Calculated properties

crystal  case  theory  remark  result
the hcp Ru(0001) / Pmmn Cu3Al(100) junction  listed from the bottom up, matched at 4:1 surface cells, strained by up to 2.6%, close-packed rows parallel  r²SCAN + Landauer transport  this method missed its lab check on sharp joins of pure metals; an idealized interface  specific resistance 1.31 fΩ m²; mean probability of electron backscattering into the lower Ru for incidence from that side 72.2 %; mean electron reflection probability for incidence from the upper Cu3Al 53.0 %; Landauer G/A 0.4795 ×10¹⁵ S/m²
the Σ41 (540)[001] symmetric tilt grain boundary in fcc Cu  -  LAK + Landauer transport  the same calculation in r2SCAN missed its lab check; a lower structure may exist; may depend on the cell's size  specific resistance 0.0593 fΩ m²; mean reflection coefficient for electrons 6.48 %; Landauer G/A 1.092 ×10¹⁵ S/m²
bcc V(110) / bcc Mo(110) junction  bottom → top, ε_max = 2.8%, close-packed rows ∥  PBEsol + Landauer transport  the same calculation in r2SCAN missed its lab check; an idealized interface  specific resistance 0.538 fΩ m²; mean probability of electron backscattering into the lower V for incidence from that side 58.6 %; mean electron reflectance for downward incidence from the upper Mo 33.0 %; Landauer G/A 0.8502 ×10¹⁵ S/m²
Σ19 (331)[1-10] symmetric tilt grain boundary in bcc Nb  -  LAK + Landauer transport  the same calculation in r2SCAN missed its lab check  specific resistance 0.654 fΩ m²; mean reflection coefficient for electrons 54.7 %; Landauer G/A 0.8354 ×10¹⁵ S/m²
structure with 4 atomic layers of bcc tantalum (110) sandwiched between fcc rhodium (111) leads  layers given from bottom to top, coincidence supercell of 11:9:11 surface cells, strain ≤ 0.4%, close-packed directions rotated by 5° then 5° from one crystal to the next, both leads in the same orientation  PBEsol + Landauer transport  the same calculation in r2SCAN missed its lab check on sharp joins of pure metals; an idealized interface  specific resistance 1.41 fΩ m²; mean reflection coefficient for electrons 75.6 %; Landauer G/A 0.5350 ×10¹⁵ S/m²
W-terminated WC-type WC(0001) / fcc Rh(111) junction  bottom-to-top order, 13:16 surface-cell match, maximum strain 1.2%, 14° twist between close-packed rows of successive crystals  PBEsol + Landauer transport  the same calculation in r2SCAN missed its lab check on sharp joins of pure metals; an idealized interface; a lower structure may exist  specific resistance 4.59 fΩ m²; mean electron reflection probability 1 − ⟨T⟩, incident from the bottom WC lead 37.9 %; mean electron reflectance for downward incidence from the upper Rh 93.6 %; Landauer G/A 0.1432 ×10¹⁵ S/m²
Σ59 (553)[1-10] symmetric tilt grain boundary in fcc Au  -  r²SCAN + Landauer transport  this method missed its lab check  specific resistance 0.292 fΩ m²; mean reflection coefficient for electrons 20.2 %; Landauer G/A 0.6898 ×10¹⁵ S/m²
the Σ11 (113)[1-10] symmetric tilt grain boundary in fcc Ag  -  r²SCAN + Landauer transport  this method missed its lab check  specific resistance 0.0647 fΩ m²; mean reflection coefficient for electrons 5.34 %; Landauer G/A 0.8253 ×10¹⁵ S/m²
Σ43 (761)[-111] symmetric tilt grain boundary in fcc Rh  -  r²SCAN + Landauer transport  this method missed its lab check; a lower structure may exist; may depend on the cell's size  specific resistance 0.277 fΩ m²; mean reflection coefficient for electrons 39.1 %; Landauer G/A 1.413 ×10¹⁵ S/m²
two CsCl-type RuAl(110) electrodes joined by 7.9 Cl atoms per nm²  bottom-to-top order, close-packed directions parallel  r²SCAN + Landauer transport  this method missed its lab check on sharp joins of pure metals; an idealized interface; it has moments that may be an artifact  specific resistance 3.86 fΩ m²; mean reflection coefficient for electrons 84.0 %; Landauer G/A 0.2174 ×10¹⁵ S/m²
fcc Cu(111) / Ta-terminated CuAl2-type Ta2Si(110) junction  bottom-to-top order, 4:1 surface-cell match, maximum strain 0.2%, 29° twist between close-packed rows of successive crystals  PBEsol + Landauer transport  the same calculation in r2SCAN missed its lab check on sharp joins of pure metals; an idealized interface; a lower structure may exist  specific resistance 3.25 fΩ m²; mean probability of electron backscattering into the lower Cu for incidence from that side 81.7 %; mean electron reflection probability for incidence from the upper Ta2Si 50.8 %; Landauer G/A 0.2036 ×10¹⁵ S/m²
Σ5 (110)/(7-10)[001] asymmetric tilt grain boundary in rock-salt TiN  -  r²SCAN + Landauer transport  this method missed its lab check on pure metals' clean boundaries; may not be converged  specific resistance 1.91 fΩ m²; mean reflection coefficient for electrons arriving from the (110) grain 71.1 %; mean reflection coefficient for electrons arriving from the (7-10) grain 68.1 %; Landauer G/A 0.3645 ×10¹⁵ S/m²
fcc Ir(111)/Ir(111) interface with 12.1 × 10¹⁴ S atoms/cm² between the two sides  written bottom/top, close-packed rows ∥, the two leads aligned with each other  PBEsol+SOC + Landauer transport  the same calculation in r2SCAN missed its lab check on sharp joins of pure metals; an idealized interface  specific resistance 0.878 fΩ m²; mean reflection coefficient for electrons 61.4 %; Landauer G/A 0.6993 ×10¹⁵ S/m²
the Σ59 (7-13)[11-2] symmetric tilt grain boundary in fluorite NiSi2  -  PBEsol + Landauer transport  the same calculation in r2SCAN missed its lab check on pure metals' clean boundaries  specific resistance 3.25 fΩ m²; mean reflection coefficient for electrons 65.1 %; Landauer G/A 0.2002 ×10¹⁵ S/m²
FCC Ir (111)/C40 NbSi2 (0001) heterostructure  bottom-up layer order, 3:1 surface-cell ratio, up to 0.9% applied strain, close-packed rows parallel  PBEsol + Landauer transport  the same calculation in r2SCAN missed its lab check on sharp joins of pure metals; an idealized interface  specific resistance 2.22 fΩ m²; mean probability of electron backscattering into the lower Ir for incidence from that side 86.4 %; mean electron reflection probability for incidence from the upper NbSi2 28.3 %; Landauer G/A 0.2578 ×10¹⁵ S/m²
the asymmetric 65° grain boundary (5 -2 11)/(-6 -1 9) in D022 Al3Ti  -  PBEsol + Landauer transport  the same calculation in r2SCAN missed its lab check on pure metals' clean boundaries; without spin, though a magnetic state lies lower  specific resistance 1.95 fΩ m²; mean reflection coefficient for electrons arriving from the (5 -2 11) grain 50.1 %; mean reflection coefficient for electrons arriving from the (-6 -1 9) grain 51.3 %; Landauer G/A 0.2600 ×10¹⁵ S/m²
the Σ51 (772)[1-10] symmetric tilt grain boundary in bcc Ta  -  LAK + Landauer transport  the same calculation in r2SCAN missed its lab check; may depend on the cell's size  specific resistance 0.880 fΩ m²; mean reflection coefficient for electrons 58.9 %; Landauer G/A 0.6695 ×10¹⁵ S/m²
hcp Ru(0001) / 4 atomic planes of bcc Ta(110) / CsCl-type NiAl(110) junction  bottom-to-top order, 15:12:8 commensurate interface supercell (surface cells per layer), max. strain 2.5%, layer-to-layer twist of close-packed rows 4°, then 4°  PBEsol + Landauer transport  the same calculation in r2SCAN missed its lab check on sharp joins of pure metals; an idealized interface  specific resistance 1.97 fΩ m²; mean probability of electron backscattering into the lower Ru for incidence from that side 78.6 %; mean electron reflection probability for incidence from the upper NiAl 64.7 %; Landauer G/A 0.3644 ×10¹⁵ S/m²
Al-site Ni at a CsCl-type NiAl asymmetrical GB (Σ75, (3 -4 0)/(2 -11 10), 52.2°)  lowest-energy candidate structure, antisites per unit area: 3.25 nm⁻²  PBEsol + Landauer transport  the same calculation in r2SCAN missed its lab check on pure metals' clean boundaries; may depend on the cell's size; may not be converged  specific resistance 0.714 fΩ m²; mean reflection coefficient for electrons arriving from the (3 -4 0) grain 42.3 %; mean reflection coefficient for electrons arriving from the (2 -11 10) grain 42.7 %; Landauer G/A 0.5947 ×10¹⁵ S/m²
the bcc Mo(110) / about 14 Å of melt-quenched MoO2 / bcc Mo(110) junction  the lowest in energy of 3 small samples, listed from the bottom up, close-packed rows parallel  r²SCAN + Landauer transport  this method missed its lab check on sharp joins of pure metals; a learned potential made the glass  specific resistance 57.0 fΩ m²; mean reflection coefficient for electrons 98.5 %; Landauer G/A 0.01727 ×10¹⁵ S/m²
the (22-43)[1-100] symmetric tilt grain boundary in hcp Os  -  PBEsol+SOC + Landauer transport  the same calculation in r2SCAN missed its lab check  specific resistance 0.877 fΩ m²; mean reflection coefficient for electrons 52.6 %; Landauer G/A 0.6002 ×10¹⁵ S/m²
asymmetric 40.5° grain boundary (5 -14 3)/(-5 -13 6) (Σ23) in fcc Al  -  r²SCAN + Landauer transport  this method missed its lab check  specific resistance 0.406 fΩ m²; mean reflection coefficient for electrons arriving from the (5 -14 3) grain 37.2 %; mean reflection coefficient for electrons arriving from the (-5 -13 6) grain 36.3 %; Landauer G/A 0.9058 ×10¹⁵ S/m²
C54 TiSi2(001) / one sheet of graphene / bcc Mo(110) junction  listed from the bottom up, matched at 7:28:21 surface cells, strained by up to 2.9%, each crystal's close-packed rows turned from the last one's by 7° then 4°, with a the shortest axis and c the longest, taking the sheet's zigzag rows  r²SCAN + Landauer transport  this method missed its lab check on sharp joins of pure metals; an idealized interface  specific resistance 4.70 fΩ m²; mean electron reflection probability 1 − ⟨T⟩, incident from the bottom TiSi2 lead 68.3 %; mean electron reflectance for downward incidence from the upper Mo 86.3 %; Landauer G/A 0.1644 ×10¹⁵ S/m²
Mo-terminated A15 Mo3Al(001) / 8.2 Cl atoms per nm² / AlMo2-terminated A15 Mo3Al(001) junction  bottom-to-top order, close-packed directions parallel  PBEsol + Landauer transport  the same calculation in r2SCAN missed its lab check on sharp joins of pure metals; an idealized interface; a lower structure may exist  specific resistance 3.35 fΩ m²; mean reflection coefficient for electrons 65.1 %; Landauer G/A 0.1940 ×10¹⁵ S/m²
bcc Mo(110) / Pmmn Cu3Al(100) junction  bottom-to-top order, 10:3 surface-cell match, maximum strain 1.1%, 5° twist between close-packed rows of successive crystals  r²SCAN + Landauer transport  this method missed its lab check on sharp joins of pure metals; an idealized interface  specific resistance 1.59 fΩ m²; mean probability of electron backscattering into the lower Mo for incidence from that side 66.1 %; mean electron reflection probability for incidence from the upper Cu3Al 61.9 %; Landauer G/A 0.4026 ×10¹⁵ S/m²
two CsCl-type IrAl(110) electrodes joined by 7.9 O atoms per nm²  bottom-to-top order, close-packed directions parallel  r²SCAN + Landauer transport  this method missed its lab check on sharp joins of pure metals; an idealized interface; a lower structure may exist  specific resistance 11.1 fΩ m²; mean reflection coefficient for electrons 77.3 %; Landauer G/A 0.06988 ×10¹⁵ S/m²
the (10-11)[1-210] symmetric tilt grain boundary in hcp Ti  -  r²SCAN + Landauer transport  this method missed its lab check  specific resistance 1.92 fΩ m²; mean reflection coefficient for electrons 54.2 %; Landauer G/A 0.2830 ×10¹⁵ S/m²
Al-terminated θ-CuAl2(110) / 4 atomic planes of bcc Ta(110) / Al-terminated θ-CuAl2(110) junction  bottom-to-top order, 4:10:4 commensurate interface supercell (surface cells per layer), max. strain 1.8%, layer-to-layer twist of close-packed rows 3°, then 3°  PBEsol + Landauer transport  the same calculation in r2SCAN missed its lab check on sharp joins of pure metals; an idealized interface; a layer is distorted or partly rebuilt; may not be converged; a lower structure may exist  specific resistance 1.93 fΩ m²; mean reflection coefficient for electrons 64.0 %; Landauer G/A 0.3307 ×10¹⁵ S/m²
hcp Ru(0001) / Mo-terminated W5Si3-type Mo5Si3(110) junction  bottom-to-top order, 16:3 surface-cell match, maximum strain 1.3%, 9° twist between close-packed rows of successive crystals  r²SCAN + Landauer transport  this method missed its lab check on sharp joins of pure metals; an idealized interface; may not be converged; a lower structure may exist  specific resistance 2.06 fΩ m²; mean probability of electron backscattering into the lower Ru for incidence from that side 82.8 %; mean electron reflection probability for incidence from the upper Mo5Si3 37.1 %; Landauer G/A 0.2906 ×10¹⁵ S/m²
(112)[1-10] symmetric tilt grain boundary in θ-CuAl2  -  r²SCAN + Landauer transport  this method missed its lab check on pure metals' clean boundaries; may include another fault beside the boundary; a lower structure may exist  specific resistance 0.589 fΩ m²; mean reflection coefficient for electrons 37.0 %; Landauer G/A 0.6270 ×10¹⁵ S/m²
non-symmetric 113° grain boundary on (-1 0 2)_1/(0 2 -1)_2 in NiSi of the MnP type  -  PBEsol + Landauer transport  the same calculation in r2SCAN missed its lab check on pure metals' clean boundaries  specific resistance 2.09 fΩ m²; mean reflection coefficient for electrons arriving from the (-1 0 2) grain 54.9 %; mean reflection coefficient for electrons arriving from the (0 2 -1) grain 54.0 %; Landauer G/A 0.2609 ×10¹⁵ S/m²
bcc-W(110)/O/bcc-W(110) with an interfacial O areal density of 28.2 nm⁻²  bottom-to-top order, close-packed directions parallel  r²SCAN + Landauer transport  this method missed its lab check on sharp joins of pure metals; an idealized interface; a lower structure may exist  specific resistance 112 fΩ m²; mean reflection coefficient for electrons 98.9 %; Landauer G/A 0.008830 ×10¹⁵ S/m²